First-principles data

Task: estimate the revPBE result for Ba₂ZrPbO₆ (P4/mmm) (remark: doubtful: it includes the strain energy of another functional's geometry).
Answer: formation energy from the elements -2.38 eV per atom

Q: What does rev-vdW-DF2 give for SbBN₂ (Cmm2)?
A: The formation energy from the elements is 0.24 eV per atom.

Task: estimate the AM05 result for Ba2LaNbO6 (C2/m).
Answer: formation energy from the elements -3.20 eV per atom

Q: What does rSCAN give for TiCoNi2Ge4 (Pm) (remark: doubtful: it includes the strain energy of another functional's geometry)?
A: The formation energy from the elements is -0.16 eV per atom.

Task: estimate the PET-OMAD-S (machine-learned potential) result for ScAlN₂ (C2/m).
Answer: formation energy from the elements -1.61 eV per atom

Q: What does PBEsol give for BaSrF₂Br₂ (R3̄m)?
A: The formation energy from the elements is -2.88 eV per atom.

Task: estimate the PBE+D3(BJ) result for CdHgS₂ (R3m) (remark: doubtful: it includes the strain energy of another functional's geometry).
Answer: formation energy from the elements -0.44 eV per atom

Task: estimate the MACE-MPA-0 (machine-learned potential) result for AuYO₂ (P4mm) (remark: doubtful: it includes the strain energy of another functional's geometry).
Answer: formation energy from the elements -1.63 eV per atom

Task: estimate the PBE result for Zr6Mn8Ni8Ge7 (Fm-3m).
Answer: formation energy from the elements -0.43 eV per atom

Task: estimate the LDA result for NiCu₇ (Cmmm) (remark: doubtful: it includes the strain energy of another functional's geometry).
Answer: formation energy from the elements 0.05 eV per atom

Q: What does r2SCAN give for rutile-type cobalt(II) fluoride?
A: The formation energy from the elements is -2.25 eV per atom.
In the lab, it shows a formation enthalpy of -671.5 kJ/mol, or -2.32 eV/atom (tetragonal, 298 K).

Task: estimate the SevenNet-0 (machine-learned potential) result for Zr2N2O (I4/mmm).
Answer: formation energy from the elements -2.03 eV per atom

Task: estimate the MACE-MPA-0 (machine-learned potential) result for Zn₃O₂Te (Imm2).
Answer: formation energy from the elements -1.02 eV per atom

Q: What does LDA give for RuWCN (Pmm2) (remark: doubtful: it includes the strain energy of another functional's geometry)?
A: The formation energy from the elements is 0.08 eV per atom.

Q: What does revTPSS give for InCu₇O₄ (C2/m) (remark: doubtful: it includes the strain energy of another functional's geometry)?
A: The formation energy from the elements is -0.25 eV per atom.

Q: What does PBE give for ScGaAl₂O₆ (R3)?
A: The formation energy from the elements is -2.81 eV per atom.

Task: estimate the SevenNet-0 (machine-learned potential) result for VTaSi₄ (C2/m).
Answer: formation energy from the elements -0.39 eV per atom

Task: estimate the r2SCAN result for zinc-blende silicon carbide (remark: doubtful: it includes the strain energy of another functional's geometry).
Answer: formation energy from the elements -0.36 eV per atom
In the lab, SiC (F-43m) shows a formation enthalpy of -65.3 kJ/mol (cubic, beta, 298.15 K).

Q: What does LAK give for WCu (Pm3̄m)?
A: The formation energy from the elements is 0.72 eV per atom.

Task: estimate the PBE result for CdSc₂Te₄ (I4̄).
Answer: formation energy from the elements -0.79 eV per atom

Task: estimate the PET-OMat-S (machine-learned potential) result for NbMoN₂ (P3m1).
Answer: formation energy from the elements -0.46 eV per atom

Task: estimate the PBE result for Fe₂Ni (I4/mmm).
Answer: formation energy from the elements -0.01 eV per atom

Task: estimate the rev-vdW-DF2 result for Pt₂SeTe₃ (C2/m).
Answer: formation energy from the elements -0.32 eV per atom

Q: What does r2SCAN+SOC give for ThPb₃ (Pm3̄m)?
A: The formation energy from the elements is -0.37 eV per atom.

Q: What does PBEsol give for Ca₂ZrTiO₆ (P4/mmm)?
A: The formation energy from the elements is -3.16 eV per atom.

Task: estimate the PBEsol result for MnFePtNi (P4mm).
Answer: formation energy from the elements -0.06 eV per atom

Q: What does r2SCAN give for SnWO₅ (Pmm2) (remark: doubtful: it includes the strain energy of another functional's geometry)?
A: The formation energy from the elements is -1.90 eV per atom.

Task: estimate the PBE result for NaAgTaNbO₆ (R3) (remark: doubtful: it includes the strain energy of another functional's geometry).
Answer: formation energy from the elements -2.28 eV per atom

Task: estimate the PET-MAD-S 1.6+D3(BJ) (machine-learned potential) result for YInAlN3 (P3m1).
Answer: formation energy from the elements -1.05 eV per atom

Task: estimate the LDA result for TaMoTe4 (P-6m2) (remark: doubtful: it includes the strain energy of another functional's geometry).
Answer: formation energy from the elements -0.30 eV per atom

Q: What does PBE give for CrNbCN (P4/mmm) (remark: not the ground state)?
A: The formation energy from the elements is -0.48 eV per atom.

Task: estimate the r2SCAN result for CdHg₂S₃ (Cm) (remark: doubtful: it includes the strain energy of another functional's geometry).
Answer: formation energy from the elements -0.39 eV per atom